{"formula": "NbCo2Ge", "sg": "No. 225", "xc": "r2SCAN", "D_calc [g/cm3]": 8.996, "average nearest-neighbor distance ⟨d_NN⟩ [Å]": 2.571, "cell parameter a [Å]": 5.937, "mean bond length between the Ge site and its 8 nearest neighbours [Å]": 2.571}
{"formula": "YAu3O6", "sg": "No. 12", "xc": "r2SCAN", "D_calc [g/cm3]": 9.117, "average nearest-neighbor distance ⟨d_NN⟩ [Å]": 2.021, "cell parameter a [Å]": 10.04, "cell length b [Å]": 6.875, "length of lattice vector c [Å]": 4.102, "conventional unit cell angle β [degrees]": 93.43}
{"formula": "BaZnGeS4", "sg": "No. 11", "xc": "r2SCAN", "D_calc [g/cm3]": 3.807, "average nearest-neighbor distance ⟨d_NN⟩ [Å]": 2.365, "cell parameter a [Å]": 6.042, "cell length b [Å]": 7.271, "length of lattice vector c [Å]": 8.250, "conventional unit cell angle β [degrees]": 103.8}
{"formula": "PuGe3", "sg": "No. 123", "xc": "PBEsol", "D_calc [g/cm3]": 10.56, "average nearest-neighbor distance ⟨d_NN⟩ [Å]": 2.944, "cell parameter a [Å]": 4.192, "length of lattice vector c [Å]": 4.134, "mean bond length between the Ge site and its 12 nearest neighbours [Å]": 2.951, "measured": "PuGe3 (AuCu3 type, Pm-3m): density = 10.07 g/cm³ (X-ray)"}
{"formula": "Ba6SnO8", "sg": "No. 225", "case": "-1.5% equibiaxial strain in (001)", "xc": "HSE06", "D_calc [g/cm3]": 5.835, "average nearest-neighbor distance ⟨d_NN⟩ [Å]": 2.419, "minimum distance from Sn to its nearest neighbors [Å]": 2.141, "longest Sn–X distance (X = first-shell neighbor) [Å]": 2.156, "strain component in the direction normal to (001) [%]": 1.202}
{"formula": "AlInSe2", "sg": "No. 160", "xc": "r2SCAN", "D_calc [g/cm3]": 5.331, "average nearest-neighbor distance ⟨d_NN⟩ [Å]": 2.733, "cell parameter a [Å]": 3.742, "length of lattice vector c [Å]": 23.11, "mean bond length between the Al site and its 6 nearest neighbours [Å]": 2.577}
{"formula": "Bi2Te3", "sg": "No. 44", "xc": "PBEsol", "D_calc [g/cm3]": 7.693, "average nearest-neighbor distance ⟨d_NN⟩ [Å]": 2.986, "cell parameter a [Å]": 4.382, "cell length b [Å]": 16.72, "length of lattice vector c [Å]": 4.718, "mean bond length between the Bi site and its 4 nearest neighbours [Å]": 3.084, "measured": "Bi2Te3 (R-3m): density = 7.7 g/cm³ (300 K)"}
{"formula": "Li3SbO4", "sg": "No. 139", "xc": "PBEsol", "D_calc [g/cm3]": 4.675, "average nearest-neighbor distance ⟨d_NN⟩ [Å]": 2.013, "cell parameter a [Å]": 4.138, "length of lattice vector c [Å]": 8.572, "mean bond length between the Sb site and its 6 nearest neighbours [Å]": 2.016}
{"formula": "HfWS2Te2", "sg": "No. 156", "xc": "r2SCAN+rVV10", "D_calc [g/cm3]": 7.938, "average nearest-neighbor distance ⟨d_NN⟩ [Å]": 2.584, "cell parameter a [Å]": 3.590, "length of lattice vector c [Å]": 12.78, "mean bond length between the W site and its 6 nearest neighbours [Å]": 2.603}
{"formula": "C2H3CuClN", "sg": "No. 11", "xc": "r2SCAN+D3(BJ)", "D_calc [g/cm3]": 2.395, "average nearest-neighbor distance ⟨d_NN⟩ [Å]": 1.343, "cell parameter a [Å]": 3.560, "cell length b [Å]": 6.197, "length of lattice vector c [Å]": 8.810, "conventional unit cell angle β [degrees]": 92.43}
{"formula": "Ag2ZnSnSe2Te2", "sg": "No. 5", "xc": "r2SCAN", "D_calc [g/cm3]": 5.798, "average nearest-neighbor distance ⟨d_NN⟩ [Å]": 2.586, "cell parameter a [Å]": 14.17, "cell length b [Å]": 6.034, "length of lattice vector c [Å]": 6.005, "conventional unit cell angle β [degrees]": 114.9}
{"formula": "Nb10Ga7", "sg": "No. 162", "xc": "r2SCAN", "D_calc [g/cm3]": 8.211, "average nearest-neighbor distance ⟨d_NN⟩ [Å]": 2.650, "cell parameter a [Å]": 7.822, "length of lattice vector c [Å]": 5.409, "avg. 1NN shell distance (Ga site) [Å]": 2.868}
{"formula": "NiSe", "sg": "No. 63", "xc": "r2SCAN", "D_calc [g/cm3]": 7.519, "average nearest-neighbor distance ⟨d_NN⟩ [Å]": 2.484, "cell parameter a [Å]": 3.654, "cell length b [Å]": 6.324, "length of lattice vector c [Å]": 5.263, "mean bond length between the Ni site and its 6 nearest neighbours [Å]": 2.486, "measured": "NiSe (mäkinenite, R3m): density = 7.23 g/cm³"}
{"formula": "W2MoNi", "sg": "No. 225", "xc": "r2SCAN", "D_calc [g/cm3]": 14.82, "average nearest-neighbor distance ⟨d_NN⟩ [Å]": 2.669, "cell parameter a [Å]": 6.163, "mean bond length between the W site and its 8 nearest neighbours [Å]": 2.669}
{"formula": "PdLi8", "sg": "I4/mmm", "xc": "r2SCAN", "D_calc [g/cm3]": 1.718, "average nearest-neighbor distance ⟨d_NN⟩ [Å]": 2.740, "cell parameter a [Å]": 8.837, "length of lattice vector c [Å]": 4.010, "mean bond length between the Li site and its 12 nearest neighbours [Å]": 2.931}
{"formula": "Ni4Te3SO4", "sg": "No. 107", "case": "alternating spin-up and spin-down (110) planes", "xc": "PBEsol", "D_calc [g/cm3]": 6.056, "average nearest-neighbor distance ⟨d_NN⟩ [Å]": 2.085}